Within LDA, IrPt5 intermetallic (P2/m, #10) is found to have a N(E) within ~0.4 eV of EF of 1.405 states/eV per atom.

strontium zinc aluminum silicide (SrZn2AlSi) (C2, #5) was studied in r2SCAN, where its N(E) within ~0.4 eV of EF equals 0.219 states/eV per atom.

Within rMS-RPBEl, ordered Zr0.5Ti0.5Ta2Mo3 (C2/m, #12) (at a pressure of 7.5 GPa) is found to have a N(E) within ~0.4 eV of EF of 0.954 states/eV per atom.

In6N2P2SbAs (P1, #1) was studied in r2SCAN, where its N(E) within ~0.4 eV of EF equals 0.058 states/eV per atom.

TiV2Mo9 intermetallic (Immm, #71) was studied in LDA, where its N(E) within ~0.4 eV of EF equals 0.618 states/eV per atom.

magnesium lanthanum palladium silicide (MgLaPdSi2) (F222, #22) was studied in vdW-DF3-opt2, where its N(E) within ~0.4 eV of EF equals 0.268 states/eV per atom.

Ta2V3Al intermetallic (R-3m, #166) was studied in HISS, where its N(E) within ~0.4 eV of EF equals 0.744 states/eV per atom.

Within HISS, ordered Cu5Sn0.5Ge0.5 (C2/m, #12) (at a pressure of 6 GPa) is found to have a N(E) within ~0.4 eV of EF of 0.198 states/eV per atom.